Calculated properties

Crystal, System, Method, Remark, "O vacancy filling energy relative to ½N2 (q = 0 empty, q = -1 filled, E_F at the CBM, negative if exothermic) [eV]", "O vacancy filling energy relative to ½N2 (q = +2 empty, q = -1 filled, E_F at the CBM, negative if exothermic) [eV]"
substitutional nitrogen impurity (N_O) in low-density (5.53 g cm⁻³) amorphous InGaZnO4, "first shell of the O site before the defect is introduced: Ga at 1.87 Å, In at 2.11, 2.24 and 2.42 Å", HSE06, "a learned potential made the glass; not checked against measurements, and a related check on crystals missed; one site in one model", 0.35, 0.22